wurtzite BeO (space group P63mc), N on O's site, neutral, 1 unpaired electron
functional: GGA-PBEsol
radial distance R of the 3 nearest Be atoms from N: 1.64 Å
N–Be bond-stretching stiffness for each of the 3 Be atoms closest to N: 9.2 eV/Å²
distance between N and its 4th closest Be neighbour: 1.87 Å
k_stretch(N–Be) for the 4th nearest Be: 1.0 eV/Å²